Calculated properties

When B on the Si site paired with a F interstitial in 4H-carborundum (in its lowest form at each charge) is calculated with DD-r²SCAN (remark: the pair may not be bound; not checked against measurements), the lowest eigenvalue of the elastic dipole tensor in charge state -2, with the Fermi level at the VBM (positive for lattice expansion) is 1.7 eV, the elastic dipole tensor, middle principal component, q = -2, E$_{F}$ at VBM, positive if the defect expands the lattice is 2.0 eV and the maximum eigenvalue of the elastic dipole tensor P$_{ij}$ for q = -2 and E$_{F}$ = E$_{VBM}$ (positive = expansive) is 11.3 eV. When AbA/CaC/AcA/CbC/BcB-stacked 5-layer WSe$_{2}$ (sites lettered from the bottom, anions in capitals) is calculated with r²SCAN+rVV10, the fixed lattice constant (a = a$_{monolayer}$) is 3.303 angstrom. When an O atom (neighbours Ga at 1.87 Å (which has 4 O), Ga at 1.88 Å (4 O), Zn at 1.91 Å (4 O)) in amorphous InGaZnO$_{4}$ with a low mass density of 4.75 g cm⁻³ (defect-free, quenched sample 5) is calculated with LAK ΔSCF on r²SCAN geometries (remark: not checked against measurements; a learned potential made the glass), the O 1s chemical shift in binding energy, referenced to the average of all O sites in the defect-free film is 0.84 eV. We ran RPBE//rev-vdW-DF2 on the reaction AlF2I* → AlFI* + F* on Al-terminated γ-TiAl(110) and found that its barrier height from the adsorbed reactant to the transition state is 0.59 eV and its E$_{TS}$ − E(gas-phase reactant) is -1.00 eV. When the reaction [C4H9S]* + HfCl4 → Cl* + [C4H9S]HfCl3 at a full inhibitor layer of butanethiol (bound by BuSH + OH* → C4H9S* + H2O; 5.7 per nm²), less one molecule per cell, on wurtzite CoO(0001) with 5.7 bridging OH per nm² (a model of cobalt's native oxide) (1.40 nm² cell, gas at 10 Pa) is calculated with transition-state theory on r²SCAN+rVV10 (remark: not checked against measurements; from a constrained structure, not a true saddle; the constraint may raise the top; the products lie above the transition state; with estimated vibrations), the log10 of the net turnover frequency in s⁻¹ at 150 °C, neglecting competing reactions is -6.3, the log10 of the net turnover frequency in s⁻¹ at 250 °C, neglecting competing reactions is -4.1 and the log10 of the net turnover frequency in s⁻¹ at 350 °C, neglecting competing reactions is -3.1. When the (3$\bar{1}$$\bar{2}$0) surface of ruthenium metal (P6$_{3}$/mmc) (unreconstructed, terrace ending in a close pair of planes, vicinal to (10-10), second lowest-energy edge termination in PBEsol, whose least coordinated atom is Ru with 5 neighbours) is calculated with GGA-PBEsol (remark: not checked against measurements), the electron work function is 4.40 eV. Experimentally, Ru (hexagonal close packed, P63/mmc) has a work function of 4.71 eV. When interstitial Ni in zinc-blende ZnSe (F-43m) is calculated with HSE (remark: a lower state may be missing; less sure for a partly filled d or f shell; the host's gap may be too narrow; this method missed its lab check), the (+/0) defect level above the top of the valence band is 1.88 eV and the (+/0) defect level below the bottom of the conduction band is 0.54 eV. We ran PBEsol on HSE06 geometries on C on the N site paired with P on the Si site in β-trisilicon tetranitride (charge -1, spin 1/2, on the N site with 3 Si at a mean 1.74 Å, about Cs symmetry, nucleus: Si with 4 N at 1.71 to 1.74 Å, 5.87 Å from the atom with the most spin, mean of 2 alike) (remark: this charge is never the stable one) and found that its Voronoi spin population of the atom is 0.009 electrons. We ran a collision-limit estimate on ωB97M-V//PBE0-D3(BJ) on the gas-phase reaction MoCl5(AsH3) → MoCl5 + AsH3 (remark: not checked against measurements; at the collision or kT/h limit) and found that its upper bound on log10(k∞/s⁻¹) at 400 °C is 13.1. We ran rev-vdW-DF2 on atomic H on CH$_{3}$-precovered Ir(111) (7.8 CH$_{3}$/nm²) (1.03 nm² cell) (remark: this method missed its lab check on clean surfaces) and found that its formation energy with H$_{2}$(g) as the reference state is -0.28 eV and its change in adsorption energy relative to the clean surface (positive = weaker binding) is 0.22 eV. We ran HSE06 on r²SCAN geometries on the extrinsic (extra-plane) stacking fault on (111) in indium(III) arsenide (F$\bar{4}$3m) (remark: not checked against measurements; the cell has little or no gap) and found that its fault energy per unit area is 26.1 mJ/m². When the RhH(PF$_{3}$)* → RhH* + PF$_{3}$* step on Si-terminated RhSi(011), MnP prototype, with b < a < c is calculated with harmonic transition-state theory on optB88-vdW//rev-vdW-DF2 (remark: the same calculation in rev-vdW-DF2 missed its lab check on barriers), the log₁₀ of the forward rate constant k$_{f}$ (s⁻¹) at 200 °C is -3.1, the log₁₀ of the forward rate constant k$_{f}$ (s⁻¹) at 300 °C is -0.4, the log₁₀ of the forward rate constant k$_{f}$ (s⁻¹) at 400 °C is 1.5 and the log10 of the site-normalized backward rate constant in s⁻¹ at unit coverages, 300 °C is 5.6. When one Ru atom on free-standing monolayer 1T-TiS2 with one S vacancy in the upper face is calculated with r²SCAN+rVV10 (remark: not checked against measurements), the E$_{a}$ for penetration of the sheet from above, from the landing site is 1.16 eV and the ΔE‡ for upward passage through the sheet, relative to the landing site on the lower face is 1.56 eV. We ran HSE on LuSi (Cmcm) (r2SCAN structure, axes c < a < b) and found that its ballistic conductance per unit area across the (001) plane is 0.765 ×10¹⁵ S/m², its ballistic conductance per unit area across the (100) plane is 0.228 ×10¹⁵ S/m², its ballistic conductance per unit area across the (010) plane is 0.301 ×10¹⁵ S/m², its ballistic conductance per unit area across the (110) plane is 0.244 ×10¹⁵ S/m², its ballistic conductance per unit area across the (101) plane is 0.589 ×10¹⁵ S/m² and its ballistic conductance per unit area across the (011) plane is 0.722 ×10¹⁵ S/m². We ran r²SCAN+rVV10 on an unsupported (10$\bar{1}$0) slab of corundum-type α-Al$_{2}$O$_{3}$ (space group R$\bar{3}$c) containing 12 cation layers (indexed on a 4.8 × 4.8 × 13.0 Å cell, at -2% biaxial strain, bare) (remark: not checked against measurements) and found that its avg. bond length of surface O (CN = 2) is 1.75 angstrom, its average Bader charge on surface O atoms bonded to 2 cations is -1.63 e, its avg. bond length of surface O (CN = 3) is 1.86 angstrom and its average Bader charge on surface O atoms bonded to 3 cations is -1.66 e. When P on B's site in BN (F-43m) (neutral) is calculated with HSE06 (partly with r²SCAN force constants) + T-matrix and Boltzmann transport (remark: the same calculation in r2SCAN missed its lab check; from a small supercell, whose images affect the defect strongly), the lattice thermal conductivity κ$_{L}$ (300 K, 1e17 defects/cm³) is 903 W/m·K, the κ$_{L}$ at 300 K with 1 × 10¹⁸ defects/cm³ is 884 W/m·K, the κ$_{L}$ at 300 K with 1 × 10¹⁹ defects/cm³ is 747 W/m·K, the lattice contribution to the thermal conductivity at 300 K with 1 × 10²⁰ defects per cm³ is 406 W/m·K and the κ$_{lat}$(300 K) at a defect concentration of 1×10²¹ cm⁻³ is 164 W/m·K.